DFT results

With DFT-LDA, we obtain for Hg₅MgSSe₅ (Cm, No. 8) a D(E) averaged from about 0.4 eV below to about 0.4 eV above EF of 0.107 states/eV per atom.

With DFT (PBEsol), we obtain for TaTi3Si8 (C222) a D(E) averaged from about 0.4 eV below to about 0.4 eV above EF of 0.283 states/eV per atom, an ω_max(Γ) of the simulation cell of 439.1 1/cm and an enthalpy of mixing ΔH_mix from the Fddd end members TiSi₂ and TaSi₂ of -16.93 meV atom⁻¹.

With rev-vdW-DF2, we obtain for LaW2SiGeC (P4mm) a D(E) averaged from about 0.4 eV below to about 0.4 eV above EF of 0.454 states/eV per atom and an enthalpy of mixing ΔH_mix from the P4/mmm end members LaW₂Si₂C and LaW₂Ge₂C of -5.444 meV atom⁻¹.

Calculations on TiMo2GaC2 (P63/mmc) (on the lattice of TiMo2AlC2) with r²SCAN+SOC yield a D(E) averaged from about 0.4 eV below to about 0.4 eV above EF of 0.419 states/eV per atom.

With DFT (PBEsol), we obtain for Rh₃NiSi₈ (Pm3̄m, No. 221) a D(E) averaged from about 0.4 eV below to about 0.4 eV above EF of 0.249 states/eV per atom and an ω_max(Γ) of the simulation cell of 398.4 1/cm.

Calculations on ordered In₀.₅Ga₀.₅S (I4/mcm, No. 140) with MS1 yield a D(E) averaged from about 0.4 eV below to about 0.4 eV above EF of 0.112 states/eV per atom.

With DFT (PBEsol), we obtain for RbFrSeS₃ (Cm, No. 8) a D(E) averaged from about 0.4 eV below to about 0.4 eV above EF of 0.488 states/eV per atom and an ω_max(Γ) of the simulation cell of 529.9 1/cm.

Calculations on Sn₂GeSi₉ (P3m1, No. 156) (ε_[0001] = -1.2%, uniaxial) with DFT-LDA yield a D(E) averaged from about 0.4 eV below to about 0.4 eV above EF of 0.114 states/eV per atom.